When a Ga atom (bonded to 4 O at 1.81 to 1.89 Å) in non-crystalline InGaZnO4 formed by cooling at 270 kelvin per picosecond (defect-free, quenched sample 8) is calculated with HSE06 on r²SCAN geometries (remark: such values missed their lab check; a learned potential made the glass), the ⁷¹Ga quadrupolar coupling constant C_Q is 14.9 MHz.